Janus PtSSe (P3m1), neutral Pt vacancy, 27-atom cell, from the pure elements / PET-MAD-S 1.6 (machine-learned potential) (remark: doubtful: it includes the strain energy of another functional's geometry) / formation enthalpy: 2.49 eV
WMoAl10 (P312), neutral W-on-Al antisite (site 4 of 5), 36-atom cell, from the pure elements / GGA-PBE / formation enthalpy: 0.93 eV
NaZnAs (P4/nmm), neutral Zn vacancy, under +2.25% of biaxial strain in the (001) plane, 24-atom cell, from the pure elements / LDA (remark: doubtful: it includes the strain energy of another functional's geometry) / formation enthalpy: 1.30 eV
In3P2Sb (P3m1), neutral Sb on the P site (site 2 of 2), 24-atom host supercell, chemical potentials taken from the elemental phases / GGA-PBEsol (remark: doubtful) / formation enthalpy: 0.35 eV
Pt3NiAl4 (R3), neutral H at an interstitial site, 32-atom host supercell, chemical potentials taken from the elemental phases / PET-OMat-S (machine-learned potential) / formation enthalpy: 0.78 eV
TaNb2WC2 (P3m1), neutral C-site vacancy (next to 3 Nb and 3 Ta), 24-atom host supercell, chemical potentials taken from the elemental phases / PET-OMAD-S (machine-learned potential) / formation enthalpy: 2.62 eV
HfMoN2 (P-6m2), neutral N vacancy (next to 3 Hf and 2 Mo), 32-atom cell, from the pure elements / GGA-PBEsol / formation enthalpy: 2.02 eV
Ba2YCu3O8 (P4/mmm), neutral Cu-site vacancy (6-fold site), 28-atom host supercell, chemical potentials taken from the elemental phases / GGA-PBE / formation enthalpy: 4.04 eV
MoReS2Te2 (Imm2), neutral Re interstitial, 24-atom cell, from the pure elements / r²SCAN / formation enthalpy: 3.54 eV
SnGeSe2 (Pmc21), neutral Ge-on-Sn antisite, 32-atom cell, from the pure elements / rev-vdW-DF2 (remark: doubtful: it includes the strain energy of another functional's geometry) / formation enthalpy: 0.48 eV
WMoSe4 (P-3m1), neutral Mo-site vacancy, 36-atom host supercell, chemical potentials taken from the elemental phases / MACE-MPA-0 (machine-learned potential) (remark: doubtful: it includes the strain energy of another functional's geometry) / formation enthalpy: 3.77 eV
HfO2 (Pca21), neutral Hf vacancy, 24-atom cell, Hf-rich / GGA-PBEsol / formation enthalpy: 16.51 eV
Ni2GeSi (Pmm2), neutral H at an interstitial site, 32-atom host supercell, chemical potentials taken from the elemental phases / PW91 (remark: doubtful: it includes the strain energy of another functional's geometry) / formation enthalpy: 0.34 eV
TaWSi2C4 (P3m1), neutral Cu at an interstitial site, 32-atom host supercell, chemical potentials taken from the elemental phases / GGA-PBEsol (remark: doubtful: it includes the strain energy of another functional's geometry) / formation enthalpy: 1.79 eV
In3GaPAs3 (Pmm2), neutral As on the In site (site 1 of 3), 32-atom host supercell, chemical potentials taken from the elemental phases / GGA-PBE (remark: doubtful: it includes the strain energy of another functional's geometry) / formation enthalpy: 1.71 eV
MgZn2Te3 (Pmm2), neutral Zn-site vacancy (site 2 of 3), 24-atom host supercell, chemical potentials taken from the elemental phases / PBE+D3(BJ) (remark: doubtful: it includes the strain energy of another functional's geometry) / formation enthalpy: 2.64 eV
HfTiN2 (P4/mmm), neutral N interstitial, 32-atom host supercell, chemical potentials taken from the elemental phases / PET-OMat-S (machine-learned potential) / formation enthalpy: 2.46 eV
trigonal Se, neutral Cu at an interstitial site, 27-atom host supercell, chemical potentials taken from the elemental phases / SevenNet-0 (machine-learned potential) (remark: doubtful: it includes the strain energy of another functional's geometry) / formation enthalpy: 0.67 eV
Hf2GeSiO8 (I-4), neutral Ge on the Hf site (site 2 of 2), 24-atom host supercell, chemical potentials taken from the elemental phases / PW91 (remark: doubtful: it includes the strain energy of another functional's geometry) / formation enthalpy: 7.82 eV
AlBN2 (P3m1), neutral B on the Al site, 36-atom host supercell, chemical potentials taken from the elemental phases / GGA-PBEsol / formation enthalpy: -0.04 eV
greenockite (CdS), neutral S interstitial, 36-atom supercell, Cd-rich conditions / GGA-PBEsol / formation enthalpy: 2.73 eV
NbWSi4 (Cmmm), neutral Si-site vacancy (next to 3 Nb, 5 Si and 2 W), 36-atom host supercell, chemical potentials taken from the elemental phases / MACE-MPA-0 (machine-learned potential) / formation enthalpy: 1.98 eV
SnSi6Ge7 (Cm), neutral Ge interstitial, 42-atom host supercell, chemical potentials taken from the elemental phases / GGA-PBEsol (remark: doubtful: it includes the strain energy of another functional's geometry) / formation enthalpy: 2.17 eV
Sc6InN7 (Immm), neutral Sc-site vacancy (site 3 of 3), 28-atom host supercell, chemical potentials taken from the elemental phases / PET-OMat-S (machine-learned potential) / formation enthalpy: 8.90 eV
Sn2SeS3, neutral Sn-on-Se antisite in a sheet, 36-atom cell, from the pure elements / r²SCAN (remark: doubtful: it includes the strain energy of another functional's geometry) / formation enthalpy: 1.73 eV
WIrO6 (P4/mmm), neutral O-site vacancy (next to 2 Ir), 32-atom host supercell, chemical potentials taken from the elemental phases / GGA-PBEsol / formation enthalpy: 2.79 eV
CuGaSTe (R3m), neutral Cu on the Ga site, 28-atom host supercell, chemical potentials taken from the elemental phases / SevenNet-0 (machine-learned potential) / formation enthalpy: 0.58 eV
GeSiO4 (C222_1), neutral O interstitial, 24-atom host supercell, chemical potentials taken from the elemental phases / GGA-PBEsol / formation enthalpy: 1.76 eV
hexagonal PtSn, neutral Pt-site vacancy, 32-atom supercell, Sn-rich conditions / PET-OMAD-S (machine-learned potential) / formation enthalpy: 0.24 eV
Mg2CdZnO4 (P3m1), neutral Cd vacancy, 32-atom cell, from the pure elements / PW91 (remark: doubtful: it includes the strain energy of another functional's geometry) / formation enthalpy: 4.50 eV
GaS (R-3m), neutral S-site vacancy, 28-atom supercell, S-rich conditions / PBE+D3(BJ) / formation enthalpy: 3.07 eV
Cd2HgSe3 (P3m1), neutral Cd on the Hg site, 24-atom host supercell, chemical potentials taken from the elemental phases / GGA-PBEsol / formation enthalpy: -0.72 eV